CuCrS2 in R3m, (11-20) surface, ending in CuCrS2 over CuCrS2; r2SCAN meta-GGA; computed surface gap 0.54 eV
tetragonal germanium disulfide (GeS₂) in I-42d, antisite S on the Ge sublattice; DD-RSH-CAM; double acceptor level (2-/-) above Ev 2.65 eV; double acceptor level (2-/-) below Ec 1.78 eV